crystal, space group, case, method, change in cell volume [%]
tetragonal Al7YN8, P4/mmm, under an applied pressure of 4.5 GPa, DFT-PBEsol, -1.893
hexagonal Co6MgGe3Si3, P-6m2, under an applied pressure of 1.5 GPa, DFT-PBE, -0.846
rhombohedral SnAl2CaO6, R32, under an applied pressure of 15 GPa, DFT-r2SCAN, -6.711
tetragonal Ni2BaAs2, I4/mmm, under an applied pressure of 4 GPa, DFT-PBEsol, -4.860